Q: What does r2SCAN give for migration of the C_O–V_O pair in In2O3 in Ia-3, #206 (bixbyite, net charge 0) (remark: r2SCAN's barrier changed by -0.36 eV from the smaller supercell to the larger, so it may not be converged in the cell's size)?
A: The migration barrier at least along [1 1 1] is 1.94 eV and the maximum E_saddle among steps that move the dopant is 1.89 eV.